Calculated properties

With r²SCAN, we obtain for trigonal Nb5N4 [P31m] a density of 8.22 g/cm^3, an E_hull (compound itself excluded from the hull) of 65 meV/atom, an atomisation energy per atom of 6.88 eV atom⁻¹ and a DOS at EF of 0.48 per eV per atom.

Calculations on tetragonal Cs2KMoOF5 [I4mm] with r²SCAN yield a bulk modulus B0 of 38 GPa.

Calculations on monoclinic Lu4Cu2O7 [P21/m] with r²SCAN yield a volume of 14.3 A^3/atom.

Calculations on Zn3O2Te [P1] with r2SCAN+rVV10 yield a volume of 17.2 A^3/atom.

With r²SCAN, we obtain for orthorhombic Mn3Ir [Cmcm] a bulk modulus B0 of 139 GPa.

With r2SCAN+rVV10, we obtain for triclinic BiTa2S7 [P-1] an E_form of -0.84 eV atom⁻¹.

Calculations on GeTcO4 [P21/c] with a test of r2SCAN's magnetic order (no splitting calculated) (remark: not an altermagnet) yield a HSE06-calculated average altermagnetic (AM) splitting of opposite-spin bands of 0.000 eV.

Calculations on orthorhombic Sr3NiO5 [Immm] with r2SCAN+U yield a volume of 13.8 A^3/atom.

Calculations on TiVSiO5 [C2/c] with r2SCAN+U yield an energy of the lowest non-altermagnetic order relative to the lowest altermagnetic order of -10.5 meV per magnetic atom.

Calculations on the (131) surface of VCo3Pd2 [C2/m] with PBEsol yield a WF of 4.92 eV.

With r²SCAN, we obtain for the (100) surface of Li2Mn2GeO5 [P21] an E_vac − E_VBM of 3.61 eV.

Calculations on the (001) face of orthorhombic Hf2Ta2HgSi [F222] with r²SCAN yield a surface energy σ of 2.13 J/m2.

With GW (G0W0 from HSE06), we obtain for Li2Ba2O3 [I4/mmm] a theoretical band gap Eg of 4.41 eV.

With r2SCAN+rVV10, we obtain for rhombohedral MgCoCuZn2As3 [R3m] a total magnetic moment per atom of 0.00 μB per atom.

With r2SCAN+rVV10, we obtain for NiMnS2 [R-3m] a density of 4.83 g/cm^3, an E_hull (compound itself excluded from the hull) of 24 meV/atom and an atomisation energy per atom of 4.41 eV atom⁻¹.

Calculations on orthorhombic BaYGe2 [Pmmn] with r²SCAN yield a volume of 32.5 A^3/atom.